Computed values

Within LAK, orthorhombic Li4SiO4 (Cmcm, #63) is found to have an electron effective mass of 0.62 m_e.

As measured, GaP (F-43m) has an ionisation energy of 5.86 eV. Within rSCAN, a (11-20)-oriented wurtzite GaP surface (P6_3mc, #186) (slab thickness = 3.8 Å) is found to have an ionization potential of 6.10 eV.

Within PBE+D3(BJ), a nanosheet of monoclinic InS (C2/m, #12) (2-layer slab) (remark: doubtful) is found to have an electron effective mass of 0.40 m_e.

Within vdW-DF2, Cu replacing Ni in tetragonal TiNiSn (I-4m2, #119) ((001)-oriented, in-plane biaxial strain of +0.75%, 1 of 8 sites doped) (remark: doubtful: it includes the strain energy of another functional's geometry) is found to have a substitution energy of 1.27 eV.